TiNb2Te6 (space group C2/m); r2SCAN+rVV10; elastic constant C46: 12.7 GPa
Hf5Mn4Fe (space group P4/mmm); r2SCAN+SOC; m_orb(Fe) for M ∥ c: 0.016 Bohr magnetons; iron orbital moment m_orb for S ∥ a: 0.003 Bohr magnetons
Heusler NdAg₂In; r2SCAN; bulk elastic modulus: 79 GPa
Sr3Cu2Fe2O5Se2 (space group I4/mmm); r2SCAN; electron effective mass in the ab plane: 15 m₀
SrCuScTeS₂ (space group Cmcm); r2SCAN; EFG V_zz (Te): 8.66 ×10²¹ V/m²; Te quadrupolar asymmetry parameter η_Q: 0.04; EFG V_zz (S): 2.89 ×10²¹ V/m²; S quadrupolar asymmetry parameter η_Q: 0.81; S quadrupolar coupling constant C_Q (absolute value): 4.84 MHz; highest NQR transition frequency for S: 2.68 MHz
C16H12N6O6 (space group P21/c); HSE06; theoretical smallest direct band-gap energy E_g,dir: 2.32 eV; theoretical band gap in the presence of spin-orbit coupling: 2.26 eV
C₂₀H₂₆N₁₀O₁₄ (space group P1̄); HSE06; theoretical smallest direct band-gap energy E_g,dir: 2.94 eV; theoretical band gap in the presence of spin-orbit coupling: 2.94 eV
Rh₃PdSn₂ (space group Pmc2₁); r2SCAN; real dielectric function ε_1(633 nm): -3.9; ε″(633 nm): 19